Simulation summary

We ran PBE0 on CuAl7W12O48 (P1) and found that its formation enthalpy is -2.33 eV per atom. When orthorhombic CuBi (No. 51) is calculated with r2SCAN+rVV10, the formation enthalpy is 0.08 eV per atom. We ran DFT-r2SCAN on scheelite-type strontium molybdate (No. 88) and found that its formation enthalpy is -2.77 eV per atom. In the lab, SrMoO4 (I41/a) shows a formation enthalpy of -370 kcal/mol (298 K). When orthorhombic Ca2InAsN4 (No. 31) is calculated with DFT-HSE06, the formation enthalpy is -0.40 eV per atom.